Simulation summary

Ni2RhAl4 in R-3m | DFT (PBEsol) | DOS near E_F (about ±0.2 eV): 0.249 states/eV per atom | G_VRH: 98.65 GPa | Young's modulus E in the Hill approximation: 243.8 GPa | elastic constant C11: 288.9 GPa | elastic constant C12: 98.88 GPa | elastic constant C13: 79.61 GPa
Ru2RhNi2Ga5 in R-3m, uniaxially strained by +1% along [0001], zero transverse strain | DFT (PBEsol) | DOS near E_F (about ±0.2 eV): 0.424 states/eV per atom | E_strain: 1.004 meV/atom | σ (uniaxial, tension positive): 2.942 GPa
Hf4Zr2FeAs2 in Amm2, ε_[010] = -3%, uniaxial | HSE06 hybrid DFT | DOS near E_F (about ±0.2 eV): 0.535 states/eV per atom | E_strain: 10.71 meV/atom | σ (uniaxial, tension positive): -6.062 GPa
HfRh5 in Cmmm | rev-vdW-DF2 | DOS near E_F (about ±0.2 eV): 1.143 states/eV per atom
La3RuSn in Pm-3m, 1 GPa | LDA (VWN) | DOS near E_F (about ±0.2 eV): 0.594 states/eV per atom
CuAl2-type dimolybdenum boride | rev-vdW-DF2 | DOS near E_F (about ±0.2 eV): 0.702 states/eV per atom
Al2B2N3As in R3m | TASK | DOS near E_F (about ±0.2 eV): 0.054 states/eV per atom
TiSnS2Se2 in C2/m, biaxially strained by +1.6% in the (100) plane | r2SCAN-L | DOS near E_F (about ±0.2 eV): 0.217 states/eV per atom
Zr4InGaC2 in R-3m | vdW-DF | DOS near E_F (about ±0.2 eV): 0.341 states/eV per atom
MoPt2Se6 in C2/m | r2SCAN+rVV10 | DOS near E_F (about ±0.2 eV): 0.310 states/eV per atom | spin polarisation of the electronic states near the Fermi level: 72.48 % | highest spin magnetic moment among all atomic sites: 1.979 Bohr magnetons
Nb4W5Mo in P4/mmm | DFT (PBEsol) | DOS near E_F (about ±0.2 eV): 0.490 states/eV per atom
SiTe in Imma | MVS | DOS near E_F (about ±0.2 eV): 0.051 states/eV per atom
Sc2BC2 in I4/mmm | DFT (PBEsol) | DOS near E_F (about ±0.2 eV): 0.366 states/eV per atom
SrCaP4 in C2, 3 GPa | r2SCAN meta-GGA (remark: doubtful: the k-mesh, or the interpolation on it, may be too coarse) | DOS near E_F (about ±0.2 eV): 0.232 states/eV per atom
WPdTe3Se in P3m1 | HSE12s | DOS near E_F (about ±0.2 eV): 0.282 states/eV per atom
Sc4Sb2AsP in P-3m1 | HSE06 hybrid DFT | DOS near E_F (about ±0.2 eV): 0.152 states/eV per atom